{"formula": "otherwise H-covered (000-1) surface of 4H-SiC", "case": "reaction SiH2Cl2(g) → SiH2Cl* + Cl* (dissociative adsorption) at two neighbouring top atoms (bare C and bare C), 0.98 nm² surface cell", "xc": "r2SCAN+rVV10", "remark": "its electronic state is in doubt", "d(Si–C) at the TS (bond formed) [Å]": 2.35, "d(Cl–C) at the TS (bond formed) [Å]": 2.78, "d(Si–Cl) at the TS (bond cleaved) [Å]": 2.10, "lower bound on the imaginary frequency of the transition state [cm-1]": 273}